With PBE+SOC, we obtain for a sheet of Zr2TiSnS5Se3 (remark: doubtful: it includes the strain energy of another functional's geometry) a ΔE_mix vs. isostructural 2D Zr2Sn2S5Se3 and 2D Zr2Ti2S5Se3 of 8.077 meV atom⁻¹.